DFT results

We ran optB86b-vdW on r2SCAN geometries on calcium impurity atoms dissolved in Re in P63/mmc, hexagonal (remark: the same calculation in r2SCAN missed its lab check on differences between solutes; may not be converged with the cell's size; this route is in doubt) and found that its equilibrium vacancy-mechanism diffusion activation energy Q, measured from its lowest-energy site is 4.17 eV.